Compound & System & Theory & Remark & Result \\
\hline
bare a-HfO2 & reaction [C6H6N]* + MoO2Cl2 → Cl* + [C6H6N]MoO2Cl at a full inhibitor layer of aniline (bound by aniline → C6H6N* + H*; 1.7 per nm²), 1.19 nm² cell & optB88-vdW//r2SCAN+rVV10 & not checked against measurements; one patch of a glass that a learned potential made & reaction energy to the adsorbed products, relative to the separated reactants -1.04 eV; reaction energy between isolated reactants and isolated products -0.18 eV \\
methylated amorphous SiO2 (a model of SiOCH), with 2.8 Si-CH3 and 1.4 OH per nm² & reaction O-H* + Co(iPr-amd)2 → O-Co(iPr-amd)* + HiPr-amd (Co(iPr-amd)2 = bis(N,N'-diisopropylacetamidinato)cobalt) at a full inhibitor layer of (dimethylamino)trimethylsilane (bound by SiMe3(NMe2) + H* → SiC3H9* + C2H7N; 0.7 per nm²), 1.45 nm² cell & r2SCAN+rVV10 & not checked against measurements; its electronic state is in doubt; one patch of a glass that a learned potential made; the slab may have a lower form & reaction energy to the adsorbed products, relative to the separated reactants -0.65 eV \\
clean (100) surface of TiN & reaction [C6H9]* + RuO4 → [C6H9]O2RuO2* at a full inhibitor layer of 1-hexyne (bound by BuCCH → C6H9* + ½ H2; 5.6 per nm²), 1.78 nm² cell & optB88-vdW//r2SCAN+rVV10 & not checked against measurements; other bonds change too & reaction energy to the adsorbed products, relative to the separated reactants -5.36 eV \\
a-TiO2:OH (4.1 per nm²) with O-Ru(cymene)(chd·H)* from the O-H* + Ru(cymene)(chd) step & reaction Ru(cymene)(chd·H)* + H2 → Ru(chd·H)(H2)* + cymene (with the co-reactant's H-H bond parted), 1.46 nm² cell & HSE06-D3(BJ)//r2SCAN+rVV10 & not checked against measurements; one patch of a glass that a learned potential made & reaction energy to the adsorbed products, relative to the separated reactants 0.42 eV; reaction energy between isolated reactants and isolated products 1.45 eV; gaseous product desorption energy 1.03 eV \\
Cu (111), bare & reaction [C6H6N]* + HfCp2Me2 → Me* + [C6H6N]Hf(C5H5)2Me (HfCp2Me2 = bis(cyclopentadienyl)dimethylhafnium) at a full inhibitor layer of aniline (bound by aniline → C6H6N* + ½ H2; 5.4 per nm²), 1.48 nm² cell & r2SCAN+rVV10 & not checked against measurements; a surface atom is drawn up, over an unknown barrier & reaction energy to the adsorbed products, relative to the separated reactants 0.49 eV; reaction energy between isolated reactants and isolated products 1.86 eV \\
W(110), with half a layer of O in threefold hollows (2×1) & reaction MoO2Cl2 → MoOCl2* + O*, 1.13 nm² cell & RPBE//r2SCAN+rVV10 & not checked against measurements; the path was followed in a higher electronic state & reaction energy to the adsorbed products, relative to the separated reactants -0.50 eV \\
hydroxylated (0001) surface of hexagonal La2O3 with 10.0 OH groups per nm² & reaction Ru(tmm)(CO)3 → RuC7H6O3* (in which the surface's O-H bond parts; Ru(tmm)(CO)3 = tricarbonyl(trimethylenemethane)ruthenium) at a full inhibitor layer of aniline (bound by aniline + OH* → C6H6N* + H2O; 3.3 per nm²), less one molecule per cell,, 1.20 nm² cell & ωB97M-V//r2SCAN+rVV10 & not checked against measurements; other bonds change too; the slab has a lower form; the surface has many forms, and lower ones may exist & reaction energy to the adsorbed products, relative to the separated reactants -0.59 eV \\
wurtzite CoO(0001) with 5.7 bridging OH per nm² (a model of cobalt's native oxide) & reaction MoO2Cl2 → MoO2Cl* + Cl* at a full inhibitor layer of butanethiol (bound by BuSH + OH* → C4H9S* + H2O; 5.7 per nm²), less one molecule per cell,, 1.40 nm² cell & HSE06-D3(BJ)//r2SCAN+rVV10 & not checked against measurements; a product has no bond to the surface, and might desorb; a surface atom is drawn up, over an unknown barrier & reaction energy to the adsorbed products, relative to the separated reactants -1.16 eV \\
amorphous MoO3 slab with a surface OH density of 4.1 per nm², modeling the native oxide on molybdenum & reaction [C5H4N]H* + Hf(NMe2)4 → [C5H4N]Hf(NMe2)3* + HNMe2 (Hf(NMe2)4 = tetrakis(dimethylamido)hafnium) at a full inhibitor layer of pyridine (bound by pyridine → C5H4N* + H*; 2.0 per nm²), 1.46 nm² cell & optB88-vdW//r2SCAN+rVV10 & not checked against measurements; a structure isn't fully relaxed; one patch of a glass that a learned potential made & reaction energy to the adsorbed products, relative to the separated reactants -2.34 eV; reaction energy between isolated reactants and isolated products -1.61 eV \\
Ru (0001), bare & reaction SiC2H5Cl2* → SiCH3Cl* + CH2* + Cl* at a full inhibitor layer of dichlorodimethylsilane (bound by SiMe2Cl2 → SiC2H5Cl2* + ½ H2; 2.5 per nm²), 1.57 nm² cell & RPBE//r2SCAN+rVV10 & r2SCAN+rVV10 missed its lab check on layers' densities and losses; other bonds change too; some of the layer's molecules broke further as it was packed; the products may lie far above their lowest places & reaction energy to the adsorbed products -0.76 eV \\
amorphous Si3N4 with 4.3 NH2 and 4.3 NH per nm² & reaction Ru(tmm)(CO)3 → Ru(tmm)(CO)2* + CO (Ru(tmm)(CO)3 = tricarbonyl(trimethylenemethane)ruthenium) at a full inhibitor layer of phenol (bound by phenol → C6H5O* + H*; 1.7 per nm²), less one molecule per cell,, 1.16 nm² cell & rev-vdW-DF2//r2SCAN+rVV10 & not checked against measurements; its edge-sharing tetrahedra may be unusually reactive; one patch of a glass that a learned potential made; the slab has a lower form & reaction energy to the adsorbed products, relative to the separated reactants 0.34 eV; reaction energy between isolated reactants and isolated products 0.54 eV \\
bare TaN(100), cubic phase, distorted & reaction RuCpEt(CO)2 → RuC9H10O2* (in which its C bonds to the surface's N; RuCpEt(CO)2 = dicarbonyl(cyclopentadienyl)(ethyl)ruthenium), 1.54 nm² cell & RPBE//r2SCAN+rVV10 & not checked against measurements; a structure isn't fully relaxed; its electronic state is in doubt; the ideal slab's distortion is peculiar to this cell & E(adsorbed products) − E(separated reactants), with the surface annealed -0.24 eV \\
Mo(110) surface covered by half a monolayer of oxygen on triply coordinated sites in a (2×1) pattern & reaction HfCp(NMe2)3 → Hf(C5H5)(NMe2)2* + NMe2* (HfCp(NMe2)3 = (cyclopentadienyl)tris(dimethylamido)hafnium), 1.12 nm² cell & r2SCAN+rVV10 & not checked against measurements & E(adsorbed products) − E(separated reactants), with the surface annealed -2.61 eV \\
a-Al2O3 (7.2 OH nm⁻²) bearing Ru(chd)(CO)2* from Ru(chd)(CO)3 → Ru(chd)(CO)2* + CO & reaction Ru(chd)(CO)2* + H2 → Ru(chd)(CO)(H2)* + CO, 1.11 nm² cell & optB88-vdW//r2SCAN+rVV10 & not checked against measurements; one patch of a glass that a learned potential made; the slab has a lower form & reaction energy to the adsorbed products, relative to the separated reactants 1.17 eV; reaction energy between isolated reactants and isolated products 1.45 eV; gaseous product desorption energy 0.27 eV \\
Si(100)-(2×1), with one NH2 and one H on each dimer, and every NH2 on the same side of the row & reaction Si-H* + MoCl5 → Si-Cl* + MoHCl4 at a full inhibitor layer of butanethiol (bound by BuSH + NH2* → C4H9S* + NH3; 3.4 per nm²), less one molecule per cell,, 1.18 nm² cell & r2SCAN+rVV10 & not checked against measurements & reaction energy to the adsorbed products, relative to the separated reactants -0.88 eV; reaction energy between isolated reactants and isolated products -0.14 eV \\
bare Pt(111) & reaction Hf(MeCp)2Me(OMe) → Hf(MeCp)2(OMe)* + Me* (Hf(MeCp)2Me(OMe) = methoxo(methyl)bis(methylcyclopentadienyl)hafnium), 1.07 nm² cell & RPBE//r2SCAN+rVV10 & not checked against measurements; its electronic state is in doubt & E(adsorbed products) − E(separated reactants), with the surface annealed -0.07 eV \\